DFT results

MnSiO₄ in Cmmm, #65 was studied in r²SCAN+U, where its net magnetic moment equals 0.0 μB per atom.
Within DFT-r2SCAN, CdMg₂B₂ in R3̄m, #166 is found to have a net magnetic moment of 0.0 μB per atom.